DFT results

PdSnS in P213, (001) surface, 12.2 Å film by SCAN+rVV10 → ionization potential 5.22 eV
GeS, two-dimensional crystal by HSE06 (remark: doubtful) → ionization potential 7.06 eV
Li2RaGeSe4 in No. 121, (100) slab, 10.5 Å thick by PBEsol → ionization potential 5.75 eV
Cu2TeSe3 in No. 9, (010) slab, 5.7 Å thick by HSE12 → ionization potential 5.53 eV
Pt4SSe4Te3 in No. 6, two-dimensional crystal, number of layers: 1 by BEEF-vdW (remark: doubtful) → ionization potential 5.29 eV
Al4AsSb3 in No. 156, (11-20) slab, 6.4 Å thick by PBEsol → ionization potential 5.08 eV
K3F2Br in No. 71, (100) slab, 12.8 Å thick by rev-vdW-DF2 → ionization potential 5.13 eV
InGaNSb in Pmn21, (100) surface, 9.6 Å film by PBEsol → ionization potential 4.73 eV
scheelite-type ScVO4, (001) slab, 13.2 Å thick by HISS → ionization potential 9.64 eV
Ba2Zn2O2SeTe in No. 156, (11-20) slab, 4.2 Å thick by PBEsol → ionization potential 4.40 eV
Sn3PtS8 in P2/m, sheet, 2 layers by r²SCAN+D3(BJ) → ionization potential 6.71 eV
CoO8Cl2, S_Cl in a sheet, 1-in-6 replacement by HSE06 (remark: doubtful) → ionization potential 8.82 eV
MnCoO4 in No. 74, (110) slab, 8.0 Å thick by PBEsol (remark: doubtful) → ionization potential 5.89 eV
In2AlP3 in No. 36, (110) slab, 4.0 Å thick by HSE12 → ionization potential 6.23 eV
γ-InSe in R3m, sheet, 3 layers by LDA → ionization potential 5.72 eV
NbVO5 in No. 11, (010) slab, 3.7 Å thick by HSE06 → ionization potential 8.10 eV